DFT results

PBE gives the (100) surface of NaBiSSe (Pmn21) (8.4 Å film) a surface energy of 0.2 J/m².